Computed values

* MnTe₂S₆ in C2/m, neutral F interstitial defect, 27-atom cell, chemical potentials of the pure elements: BEEF-vdW (remark: doubtful: it includes the strain energy of another functional's geometry) ΔEf -1.51 eV
* BaSn₅Te₆ in C2/m, neutral vacant Te site (site 1 of 2), 36-atom cell, chemical potentials of the pure elements: HSE06 (remark: doubtful: it includes the strain energy of another functional's geometry) ΔEf 2.06 eV
* InSb₅Te₉ in P3m1, neutral vacant Te site (site 3 of 9), 45-atom cell, chemical potentials of the pure elements: PET-MAD-S 1.6 (machine-learned potential) (remark: doubtful: it includes the strain energy of another functional's geometry) ΔEf 1.63 eV
* BeCu₂GeTe₄ in I4̄, neutral Ge interstitial, 40-atom cell, chemical potentials of the pure elements: r2SCAN+SOC (remark: doubtful: it includes the strain energy of another functional's geometry) ΔEf 2.15 eV
* Ca₄Au₅In in P4/mmm, neutral Au on the Ca site (14-fold site), 40-atom cell, chemical potentials of the pure elements: MACE-MPA-0 (machine-learned potential) ΔEf 1.52 eV
* GeSiC in P1, neutral Si on the Ge site (site 4 of 4), 48-atom cell, chemical potentials of the pure elements: r2SCAN ΔEf -0.57 eV
* CaY₂ZrAs₄ in P2/m, neutral vacant Ca site, 32-atom cell, chemical potentials of the pure elements: PET-OMat-S (machine-learned potential) ΔEf 4.30 eV
* CaAu₇ in Fm3̄m, neutral vacant Au site (next to 12 Au), supercell of 32 atoms, under gold-rich conditions: SevenNet-l3i5 (machine-learned potential) ΔEf 0.49 eV
* CaCr2B6 in Immm, neutral N interstitial, 27-atom cell, from the pure elements: r2SCAN ΔEf 2.62 eV
* Hf2Fe3Sn in P63/mmc, neutral Sn vacancy, 36-atom cell, from the pure elements: PBEsol ΔEf 3.37 eV
* La₂RhSi₃ in P6/mmm, neutral Si interstitial, 24-atom cell, chemical potentials of the pure elements: r2SCAN ΔEf 1.60 eV
* V₂W₂CN₃ in Fmm2, neutral vacant N site (next to 4 V and 2 W), 24-atom cell, chemical potentials of the pure elements: HSE06 (remark: doubtful: it includes the strain energy of another functional's geometry) ΔEf 2.90 eV